DFT results

| Formula | Case | Method | Remark | Core-level C 1s binding-energy shift (relative to C bonded to 3 H and N in gaseous Ti(NMe2)4, a mean over 8 such atoms, after adding the adsorbate-free surface's work function) [eV] |
|---|---|---|---|---|
| clean (111) surface of copper | C atom (in C2H6N; bonded to 3 H and N; one of 2 alike) of the adsorbed product of the step Ti(NMe2)4 → Ti(NMe2)3* + NMe2*, at a coverage of 1.14/nm² | RPBE ΔSCF on r²SCAN+rVV10 geometries | not checked against measurements; the product may have lower forms | -1.00 |